Within PET-OMat-S (machine-learned potential), Co3 Ge3 Si1 V1 (space group R3) is found to have a bulk modulus of 156 GPa.
germanium(IV) selenide (space group P3₁21) was studied in r2SCAN meta-GGA (remark: doubtful: the cell is unstable against strain in DFT), where its elastic constant C44 equals 16.78 GPa, its Poisson's ratio (Hill average) equals 0.295, its longitudinal speed of sound in a polycrystal equals 2.998 km/s, its transverse speed of sound in a polycrystal equals 1.617 km/s and its elastic Debye temperature equals 178.3 K.
Within r2SCAN meta-GGA, Bi2 Mg4 O1 (space group I4/mmm) is found to have a calculated smallest direct gap of 1.000 eV.
Ga2 In4 S1 Se5 (space group P3m1) was studied in rev-vdW-DF2 (remark: doubtful: the gap is so narrow that the bands may be inverted), where its electron effective mass equals 0.06 electron masses.